Calculated properties

GGA-PBEsol run on AlB₂ (aluminum diboride) (P6/mmm, no. 191), Zr dopant on an Al site, 1 out of 18 finished: density of states within about 0.4 eV of the Fermi level = 0.115 states/eV per atom
MEAM (force field) run on VNi (P4/nmm, no. 129), (100) face, d_slab = 8.8 Å finished: surface energy = 2.5 J/m2